Crystal; System; Functional; Remark; ΔEf for charge 0 relative to the neutral site as built [eV]
intact Sn–Al bond near the interface of amorphous Al₂O₃ on a SnO(001) substrate; 0.7 Å into the SnO from interface 1, at a site bonded to 1 Al + 4 O, Fermi level at the VBM of SnO; HSE06+D3(BJ); "one site in one model; not checked against measurements"; 0.00
regular Hf atom (as a self-trapping site) near the interface of amorphous HfO2 on amorphous SiO2; 0.9 Å into the amorphous HfO2 from interface 2, at a site bonded to 5 O, Fermi level at the VBM of amorphous HfO2; HSE06; "one site in one model; not checked against measurements"; 0.00
regular Hf atom (as a self-trapping site) near the interface of HfO2/SiO2 on Si(001); 2.8 Å into the amorphous HfO2 from interface 3, the second interface of SiO2 with HfO2, at a site bonded to 5 O, Fermi level at the VBM of Si; HSE06; "one site in one model; not checked against measurements"; 0.00